AgAuZnSiSe4 [I-4]
functional: HISS+SOC
elastic Debye temperature: 208.9 K

tetragonal HfPtPd2 [P4/mmm, No. 123]
functional: DFT (r2SCAN)
elastic Debye temperature: 338.5 K

orthorhombic KNa2AuSe2 [Pnnm, No. 58]
functional: N12
elastic Debye temperature: 160.6 K

CaYCuAg [F-43m]
functional: DFT (PBEsol)
elastic Debye temperature: 261.3 K

rhombohedral Li5HF4 [R-3m, No. 166]
functional: DFT (PBEsol)
elastic Debye temperature: 759.5 K

ZrNbB4 [Pmma], 2 + 2 superlattice
functional: DFT (PBEsol)
elastic Debye temperature: 901.9 K

tetragonal Sr2In [I4/mmm, No. 139]
functional: DFT (PBEsol)
elastic Debye temperature: 171.7 K

monoclinic NaTlSe2S [Cm, No. 8]
functional: SG4
elastic Debye temperature: 145.3 K

tetragonal Fr2PIBr4 [I4mm, No. 107]
functional: PET-MAD-S 1.6 (machine-learned potential)
elastic Debye temperature: 108.1 K

hexagonal HfAl2 [P6/mmm, No. 191]
functional: BLYP
elastic Debye temperature: 317.7 K

ZnAl3 [I4/mmm]
functional: DFT (PBEsol)
elastic Debye temperature: 358.5 K

Al3As2Sb [Imm2]
functional: MACE-MPA-0+D3(BJ) (machine-learned potential)
elastic Debye temperature: 321.9 K

trigonal Y2S2Te [P-3m1, No. 164]
functional: DFT (PBEsol)
elastic Debye temperature: 259.0 K

tetragonal TaRh2Zn [P4/mmm, No. 123]
functional: hybrid DFT (HSE06)
elastic Debye temperature: 275.6 K

tetragonal Rh2ZnIn [P4/mmm, No. 123]
functional: hybrid DFT (HSE06)
elastic Debye temperature: 378.4 K

trigonal Cu2GeS3 [P31m, No. 157]
functional: PET-MAD-S 1.6 (machine-learned potential)
elastic Debye temperature: 308.9 K
expt.: Cu2GeS3 (Cc): Debye temperature = 254 K (300 K)

monoclinic W2Nb2Si3Ge [Pm, No. 6]
functional: DFT (PBEsol)
elastic Debye temperature: 326.9 K

monoclinic ordered Ge0.5Si1.5C3 [Cm, No. 8]
functional: DFT (PBEsol)
elastic Debye temperature: 984.1 K

orthorhombic WMo2VC4 [Pmm2, No. 25]
functional: DFT (PBEsol)
elastic Debye temperature: 731.1 K

tetragonal YPt2Cu [I4/mmm, No. 139]
functional: DFT (PBEsol)
elastic Debye temperature: 263.2 K

CaB2ZrS3O3 [P1]
functional: hybrid DFT (HSE06)
elastic Debye temperature: 424.8 K

monoclinic Na2In2OSe3 [C2, No. 5]
functional: DFT (PBEsol)
elastic Debye temperature: 155.6 K

rhombohedral CaHgCl2 [R-3m, No. 166]
functional: DFT (PBEsol)
elastic Debye temperature: 110.6 K

AgTlTe [P-6m2]
functional: DFT (PBEsol)
elastic Debye temperature: 129.5 K